{"formula": "bare Ir(111)", "case": "Cl atom (bonded to W) of intact adsorbed WCl5, coverage 0.98 per nm²", "xc": "r2SCAN+rVV10", "bond length Cl-W [Å]": 2.32, "height above the adsorbate-free surface's top heavy atom [Å]": 4.5}